FeMn2S4 (Cm), neutral Fe-on-Mn antisite (4-fold site), 28-atom cell, from the pure elements by hybrid DFT (HSE06) (remark: doubtful: it includes the strain energy of another functional's geometry) -> defect formation energy 0.32 eV
NaSc15C12 (R3) by DFT-LDA -> computed widest gap near the Fermi level 0.237 eV, computed gap between filled and empty levels 0.000 eV
AlGaGe2O7 (Cc, #9) by DFT (r2SCAN) -> volume 11.8 Å³ per atom
eulytine (bismuth orthosilicate), Se on the O site, 1-in-24 replacement by hybrid DFT (HSE06) -> lattice constant a 10.54 Å, mean distance from the doped site to its nearest neighbour 2.232 Å, change in volume per atom 5.359 %